amorphous SiO2, one He atom, at one cell's lowest site, centred 3.05 Å from the nearest atom of the undisturbed glass, closest contact He to O 3.06 Å, at rest; r2SCAN+rVV10 (remark: a learned potential made the glass); harmonic vibrational frequency of the guest's highest mode with the glass atoms frozen: 120 cm⁻¹; guest harm. vib. freq. (2nd highest, glass fixed): 70 cm⁻¹
porous organosilicate glass (SiCOH) with two methyl groups to three Si (modelled as Si27C18O45H54), one H2 molecule, at one cell's lowest site, centred 2.78 Å from the nearest atom of the undisturbed glass, closest contact H to H 2.68 Å, at rest; r2SCAN+rVV10 (remark: the glass is a bond-switching model); harmonic vibrational frequency of the guest's highest mode with the glass atoms frozen: 4380 cm⁻¹; guest harm. vib. freq. (2nd highest, glass fixed): 250 cm⁻¹; harmonic wavenumber ν̃ of the 3rd highest guest mode in a rigid glass matrix: 200 cm⁻¹; harmonic wavenumber ν̃ of the 4th highest guest mode in a rigid glass matrix: 170 cm⁻¹; harmonic wavenumber ν̃ of the 5th highest guest mode in a rigid glass matrix: 150 cm⁻¹